Simulation summary

crystal & symmetry & theory & result \\
\hline
orthorhombic CsHfKO$_{3}$ & Cmcm, #63 & DFT-r2SCAN & electrons per atom (filled shells, Cs 5p) 5.9; band centre from the valence band top (filled shells, Cs 5p) -7.46 eV; electrons per atom (filled shells, K 3p) 6.0; band centre from the valence band top (filled shells, K 3p) -11.75 eV; electrons per atom (filled shells, Hf 5d) 1.9; band centre from the valence band top (filled shells, Hf 5d) -2.11 eV \\
monoclinic ordered Sn$_{3}$AsTe$_{1.5}$Se$_{0.5}$ & C2/m, #12 & r2SCAN+rVV10 & elastic constant (C44) 42.4 GPa; elastic constant (C55) 20.9 GPa; elastic constant (C66) 16.6 GPa; elastic constant (C15) 12.3 GPa; elastic constant (C25) -7.3 GPa; elastic constant (C35) -6.7 GPa \\